First-principles data

diamond cubic Si, H-Se pair (Hᵢ–Se_Si), charge 0, spin 1/2, about C3v symmetry, nucleus: Si with 3 Si at 2.34 to 2.35 Å and 1 Se at 2.45 Å, with the most spin, mean of 3 alike by PBEsol on HSE06 geometries (remark: the cell is far too small for this state; the isotropic part lacks core polarization) => isotropic part of the ²⁹Si hyperfine tensor -15.4 MHz, silicon-29 dipolar hyperfine coupling constant (A∥ − A_iso)/2 -6.39 MHz
4H-SiC (space group P63mc), Ga on Si's site next to interstitial H, 4H polytype, charge -1, spin 1/2, on the quasi-cubic site of Si, about Cs symmetry, nucleus: Si with 4 C at 1.85 to 1.90 Å, 3.9 Å from the atom with the most spin, mean of 2 alike by PBEsol on HSE06 geometries (remark: this charge is never the stable one; the isotropic part lacks core polarization) => isotropic part of the ²⁹Si hyperfine tensor -32.1 MHz, silicon-29 dipolar hyperfine coupling constant (A∥ − A_iso)/2 -3.84 MHz
zinc-blende Si₀.₅Ge₀.₅, substitutional Zn on the Si site (Zn_Si), an ordered alloy, charge -1, spin 1/2, about Cs symmetry, nucleus: Si with 4 Ge at 2.40 to 2.41 Å, 6.05 Å from the atom with the most spin, mean of 2 alike by HSE06 hybrid DFT (remark: probably depends on the cell's size; the isotropic part lacks core polarization) => isotropic part of the ²⁹Si hyperfine tensor -9.91 MHz, silicon-29 dipolar hyperfine coupling constant (A∥ − A_iso)/2 -4.29 MHz
β-Si3N4 (space group P63/m), C on N's site next to Mg on Si's site, charge 0, spin 1/2, on the N site with 3 Si at a mean 1.73 Å, about C1 symmetry, nucleus: Si with 4 N at 1.63 to 1.99 Å, 2.9 Å from the atom with the most spin by DD-PBE0 on HSE06 geometries (remark: the isotropic part lacks core polarization) => isotropic part of the ²⁹Si hyperfine tensor -30.8 MHz, silicon-29 dipolar hyperfine coupling constant (A∥ − A_iso)/2 -4.06 MHz